DFT results

According to r2SCANh, NaBaSbSe3 in P21/c has a computed min. direct gap of 2.38 eV, a mass per unit volume of 4.66 g/cm³ and an E_hull (compound itself excluded from the hull) of -10 meV per atom.